| Crystal | Space group | System | Theory | Remark | Result |
|---|---|---|---|---|---|
| Ir(100) with adsorbed BOC(CH₃)(CHC(CH₃)(O)) | - | - | r2SCAN+rVV10//rev-vdW-DF2 | the same calculation in rev-vdW-DF2 missed its lab check | formation energy ΔE_f with respect to gaseous BH₃, H₂O, CH₄ and H₂ 1.16 eV |
| Si(NH₂)₂(OH)-NHSiH₃ + HF reaction in water (Si–N bond breaking, silicon nitride cluster model) | - | associative attack at 1 molar etchant, with 2 more water molecules included explicitly | PBE0-D3(BJ)/SMD//B3LYP-D4 | this method missed its lab check | Gibbs free energy change from the separated reactants to the fourth intermediate (an adduct) at 25 °C -56.1 kJ mol⁻¹; Gibbs free energy of the fifth intermediate (adduct) relative to the separated reactants at 25 °C -13.7 kJ mol⁻¹; Gibbs free energy of TS6 relative to the free reactants at 25 °C (H transfer) -14.5 kJ mol⁻¹; Gibbs energy at 25 °C of the sixth reaction intermediate (adduct) minus that of the separated reactants -19.2 kJ mol⁻¹; Gibbs energy of the seventh transition state relative to the separated reactants, Si-N breaks, 25 °C -11.3 kJ mol⁻¹; Gibbs free energy of the product complex relative to the separated reactants at 25 °C -70.8 kJ mol⁻¹ |
| WO2 adsorbed on Si-terminated tetragonal WSi2(112) precovered with 16.9 Si per nm² | - | 1.24 nm² cell | rev-vdW-DF2 | the surface itself rearranges; an adsorbed state may be short-lived; the layer has a lower arrangement that the search missed | sum of net atomic Bader charges over the adsorbate -2.31 e; work function change upon adsorption, ΔΦ 0.26 eV; maximum harmonic vibrational wavenumber of the adsorbate 713 cm^-1 |
| hydroxylated m-HfO₂(1̄11) with 2.3 terminal and 2.3 bridging OH groups per nm² | - | reaction O-H* + Si(OEt)4 → O-Si(OEt)3* + EtOH (first ligand exchange), 1.31 nm² simulation cell | HSE06-D3(BJ)//r2SCAN+rVV10 | r2SCAN+rVV10 missed its lab check on barriers; the path ends above the lowest product, and the step's own rise may be far lower | overall barrier height, largest energy difference between any state and a later, higher one, counting desorption 0.90 eV |
| alpha-Al2O3 | R-3c | La on Al's site next to interstitial O, charge +2, spin 1, about C1 symmetry, nucleus: O with 3 Al at 1.85 to 1.95 Å and 1 La at 2.54 Å, 6.03 Å from the atom with the most spin | HSE06 hybrid DFT | - | isotropic ¹⁷O hyperfine constant A_iso -7.66 MHz; anisotropic ¹⁷O hyperfine coupling constant b (A∥ = a + 2b) -4.80 MHz; oxygen-17 quadrupole coupling constant (QCC) 2.41 MHz; quadrupole asymmetry parameter 0.89; net unpaired spin inside the atomic Voronoi polyhedron 0.059 electrons; local s-channel spin population (PAW-sphere projection) 0.002 electrons |
| interstitial H in amorphous In-Sn oxide (In:Sn = 9:1) | - | mean over samples | HSE06 (relaxed in HSE06) | a learned potential made the glass; not checked against measurements; the RPA puts such levels lower in energy; some of its traps are shallow in r2SCAN, and may ionise in a larger cell | (+1/-1) charge transition level below the conduction band minimum, between the most stable site of each charge state -1.11 eV |
| interstitial H near the interface of orthorhombic HfO2(100) on amorphous Al2O3 | - | 3.5 Å into the amorphous Al2O3 from interface 1, bonded to 1 O at charge +1, bonded to 2 Al at charge -1 | HISS | one site in one model; its depth differs with its charge; the same calculation in HSE06 missed its lab check | defect effective U parameter centered on charge state 0 -3.43 eV |
| SnSSe (Se-Sn-S upward) on PtSe₂, AbC BaC stacked heterobilayer | - | site letters run upward, cations lowercase and anions uppercase, layers constrained to equal in-plane lattice constants | optB86b-vdW | not checked against measurements | energy of the valence band top measured from the vacuum level above -6.061 eV; energy of the conduction band bottom with the top-side vacuum level set to zero -5.548 eV |